First-principles data

## monoclinic HfO2 (P21/c), Nb on Hf's site next to a vacancy of O, charge 0, spin 1/2, on the O site with 4 Hf at a mean 2.20 Å, about C1 symmetry, nucleus: Hf with 7 O at 2.04 to 2.24 Å, 3.4 Å from the atom with the most spin
PBEsol on HSE06 geometries results
remark: hardly checked against measurements for such a metal; the isotropic part lacks core polarization
A_iso(¹⁷⁷Hf): 16.4 MHz
axial part (A∥ − A_iso)/2 of the ¹⁷⁷Hf hyperfine tensor: 0.35 MHz